Computed values

At the HSE06 level, BaCu₃In (space group I4mm) shows a formation enthalpy of -0.07 eV per atom.

According to MACE-MPA-0 (machine-learned potential), Zn₅STe₄ (space group R3m) has a formation enthalpy of -0.52 eV per atom.

At the optPBE-vdW level, Ga₄P₃As (space group Amm2) shows a formation enthalpy of -0.40 eV per atom.

At the PET-MAD-S 1.6 (machine-learned potential) level, K₂AgF₃ (space group Immm) shows a formation enthalpy of -2.34 eV per atom.

According to MACE-MPA-0 (machine-learned potential), Al4SbPBi2 (space group I-4) has a formation enthalpy of -0.12 eV per atom.

According to r2SCAN-L, VAl (space group Cmmm) has a formation enthalpy of -0.28 eV per atom.

At the HSE06 level, Sc₂InN₃ (space group P2₁/m) (remark: doubtful: it includes the strain energy of another functional's geometry) shows a formation enthalpy of -1.31 eV per atom.

According to PBEsol, AgPtSb (space group F-43m) has a formation enthalpy of -0.16 eV per atom.